amorphous HfO2 with 6.7 OH per 100 Å² of surface, reaction O-[C3H9Si]* + MoO2Cl2 → O-MoOCl2(O[C3H9Si])* at a full inhibitor layer of (dimethylamino)trimethylsilane (bound by SiMe3(NMe2) + H* → SiC3H9* + C2H7N; 2.5 per nm²), less one molecule per cell,, 1.19 nm² slab cell, gas phase at 10 Pa by transition-state theory on optB88-vdW//r²SCAN+rVV10 (remark: not checked against measurements; one patch of a glass that a learned potential made; with estimated vibrations) -> base-10 logarithm of the unimolecular rate constant from the adsorbed state in s⁻¹ at 400 °C -2.2